Simulation summary

At the HSE06 level, tantalum tungsten oxide (Ta2WO8) [Cm, #8] (+2.25% (001) biaxial strain, out-of-plane dimension fixed) (remark: doubtful: the cell isn't fully relaxed; without LO-TO splitting) shows a top zone-centre optical mode of 926 1/cm. At the vdW-DF-cx level, magnesium zinc oxide (Mg6ZnO7) [I4/mmm, #139] (+0.8% (110) biaxial strain) shows a calculated band-gap energy of 2.95 eV. At the PBEsol level, intermetallic Mg2YPt2 [I4/mmm, #139] shows a DOS within ~0.2 eV of EF of 0.492 states/eV per atom. At the vdW-DF3-opt2 level, intermetallic Ta4Au [I4/m, #87] shows a DOS within ~0.4 eV of EF of 0.874 states/eV per atom. According to WC, BaSrFe2S6 [Fm-3m] (remark: doubtful: it includes the strain energy of another functional's geometry) has an E_f of -0.93 eV atom⁻¹. At the TPSS level, ScZrRuCo [P4mm] (+2.4% biaxial strain in the (100) plane) shows a DOS within ~0.2 eV of EF of 0.447 states/eV per atom and a Fermi velocity averaged over the Fermi surface of 3.281 10⁵ m/s. At the GFN1-xTB (tight binding) level, B3N2P [I-4m2, #119] shows a C33 of 535.2 GPa, a C44 of 264.2 GPa, a Poisson's ratio (Hill) of 0.173, a Vickers hardness HV from an empirical formula of 34.92 GPa, an isotropic aggregate VP of 13.43 km s⁻¹ and a S-wave velocity of the polycrystalline material of 8.442 km s⁻¹. At the r2SCAN level, Cu2MgGeS2Te2 [Fmm2, #42] (lattice fixed to that of Cu2CdGeS2Te2) shows a calculated smallest direct gap of 0.446 eV. According to PBEsol, yttrium lutetium indium oxide (Y2LuInO) [P4/mmm, #123] (P = 15 GPa) has a minimum optical phonon frequency ω_min at the Γ point (imaginary modes negative) of 122.6 1/cm. At the PBEsol level, Mg2Cd3Se5 [Cm] (remark: doubtful) shows a static dielectric constant κ of 9.3. At the HSE06 level, intermetallic CoCuGa2 [I-4m2, #119] shows a DOS within ~0.2 eV of EF of 0.220 states/eV per atom and a Fermi velocity averaged over the Fermi surface of 7.286 10⁵ m/s. According to r2SCAN, Sc2B3N5 [I-4m2, #119] (P = 2 GPa) has an atomic volume of 8.6 Å3/atom. At the LDA level, intermetallic HfPdNiGa [F-43m, #216] shows a DOS within ~0.2 eV of EF of 0.628 states/eV per atom and a Fermi velocity averaged over the Fermi surface of 4.002 10⁵ m/s. At the r²SCAN+D3(BJ) level, AsSBr [P6_3mc, #186] shows an E_f of -0.37 eV atom⁻¹. At the PBEsol level, RbKH2Cl4 [I422, #97] shows an atomic volume of 24.5 Å3/atom. According to PBEsol, molybdenum arsenide (MoAs2) [C2/m, #12] (+4.5% [001] uniaxial strain, lateral dimensions fixed) has a DOS within ~0.2 eV of EF of 0.337 states/eV per atom, an energy difference ΔE with respect to the unstrained lattice of 27.04 meV atom⁻¹ and a uniaxial stress (tension positive) of 11.15 GPa. According to BEEF-vdW, intermetallic Ag2Tl [Cm, #8] has an atomic volume of 23.3 Å3/atom. At the LDA level, In3As2S [P-3m1, #164] shows a DOS within ~0.2 eV of EF of 0.279 states/eV per atom. At the r2SCAN level, RbSr2O6I [R-3, #148] shows a static dielectric constant κ of 8.9. At the PBEsol level, TiSiC2 [P6_3mc, #186] shows a C13 of 129.1 GPa, a C33 of 246.2 GPa, a C44 of 54.08 GPa, a Poisson's ratio (Hill) of 0.320, an isotropic aggregate VP of 8.957 km s⁻¹ and a S-wave velocity of the polycrystalline material of 4.610 km s⁻¹. According to PBEsol, YAl3O6 [R3] (+1.5% uniaxial strain along [0001]) has an atomic volume of 9.7 Å3/atom. According to r2SCAN, scandium gallium nitride (ScGa4N5) [I4/m, #87] has an E_f of -0.56 eV atom⁻¹. At the PBEsol level, C15 Laves phase TaV2 (remark: without LO-TO splitting) shows a top zone-centre optical mode of 372 1/cm. At the LDA level, tin selenide (SnSe2) [Fdd2, #43] shows a calculated band-gap energy of 1.18 eV. When SnSe2 (P-3m1) is measured, the band gap is 1.02 eV. According to PBEsol, GaAlAsSb [P3m1, #156] (-3.6% (0001) biaxial strain, out-of-plane dimension fixed) has an energy difference ΔE with respect to the unstrained lattice of 36.01 meV atom⁻¹ and an average in-plane stress (tensile positive) of -6.513 GPa. According to r2SCAN, intermetallic BaCa3Pd [Pm-3m, #221] has an E_f of -0.31 eV atom⁻¹. At the MACE-MPA-0 (machine-learned potential) level, Mo2RuNi [Pmm2] shows an atomic volume of 14.0 Å3/atom. According to EAM (force field), WAl5 [R32] (+2.4% uniaxial strain along [1-100]) (remark: doubtful: it relaxed to a cell whose proportions differ from the given one's by over 8%) has an energy difference ΔE with respect to the unstrained lattice of 1.995 meV atom⁻¹ and a uniaxial stress (tension positive) of 1.370 GPa. At the PET-OMat-S (machine-learned potential) level, intermetallic Sr3MgIn2 [P4/mmm, #123] (remark: without LO-TO splitting) shows a top zone-centre optical mode of 156 1/cm. At the HSE06 level, WPtAg [P4/nmm] (+2.4% biaxial strain in the (001) plane, other dimensions held) shows a DOS within ~0.2 eV of EF of 0.335 states/eV per atom, an energy difference ΔE with respect to the unstrained lattice of 26.05 meV atom⁻¹ and an average in-plane stress (tensile positive) of 10.22 GPa. According to HISS+SOC, TaNbAs4 [Cm] (-1.5% uniaxial strain along [001]) has an atomic volume of 17.5 Å3/atom. At the optB88-vdW level, intermetallic NbRuMo4 [Cmmm, #65] shows a DOS within ~0.2 eV of EF of 0.910 states/eV per atom.